compound  space group  case  functional  remark  energy of substitution [eV]
AuAg5  P-3m1  Pd substituting for Ag (site 2 of 3), 1 in 20  PET-OMat-S (machine-learned potential)  -  -0.29
HfZrN2  R-3m  Mo substituting for Zr, 1 in 7  PET-OMAD-S (machine-learned potential)  -  3.46
Ge2S3Se  -  As substituting for Se in a sheet, 1 in 6  PW91  doubtful: it includes the strain energy of another functional's geometry  0.98
alpha-titanium aluminum carbide 312  -  substitutional Hf on the Ti site (3-fold site), 1 in every 24 substituted  MACE-MPA-0 (machine-learned potential)  -  0.29
Al5GaSb6  Pm  substitutional Sn on the Al site (site 2 of 5), 1 in every 10 substituted  WC  doubtful: it includes the strain energy of another functional's geometry  0.94
AlInS3  R3c  substitutional P on the S site, 1 in every 18 substituted  DFT-LDA  doubtful: it includes the strain energy of another functional's geometry  2.41
Ru2WNb2Ta  P4mm  substitutional Bi on the Ta site, 1 in every 4 substituted  DFT (r2SCAN)  -  2.86
Cu7InO4  C2/m  substitutional F on the O site (4-fold site), 1 in every 12 substituted  DFT (r2SCAN)  -  -0.22
NiCoHfSi2  I-4m2  substitutional Cu on the Si site, 1 in every 10 substituted  PET-OMat-S (machine-learned potential)  -  1.77
C15 Pt2Ca  -  substitutional In on the Pt site, 1 in every 16 substituted  r²SCAN+rVV10  doubtful: it includes the strain energy of another functional's geometry  0.41
In2SeS  R3m  substitutional I on the Se site, 1 in every 7 substituted  PBE+D3(BJ)  -  0.98
Zn2CdMgS4  R3m  substitutional In on the Zn site (site 1 of 2), 1 in every 8 substituted  PET-OMat-S (machine-learned potential)  -  0.98
AlGaInAs3  Pm  substitutional Pb on the Al site (site 1 of 2), 1 in every 4 substituted  DFT (PBEsol)  -  1.61
Cd5S4Se  Cm  Mn substituting for Cd (site 3 of 5), 1 in 15  WC  doubtful: it includes the strain energy of another functional's geometry  0.28
TaGaCd2P4  Pmm2  substitutional Mg on the Ga site, 1 in every 4 substituted  DFT (PBEsol)  -  0.30
Ba2SnTiO6  Fm-3m  Sb substituting for Ti, 1 in 4  DFT (PBEsol)  -  6.19